Simulation summary

r2SCAN+rVV10 predicts that the Ge(111) surface with each top-layer Ge bonded to one H, after 2.4 O/nm² are adsorbed (A = 1.25 nm² per surface cell) (remark: from a provisional projection) has a mean ICOHP of the intact Ge–Ge back bonds before modification, for surface Ge bonded to 1 O of the added atoms of -5.29 eV and a final-state average ICOHP of the unbroken back bonds to Ge of surface Ge atoms having 1 added O neighbors of -5.34 eV.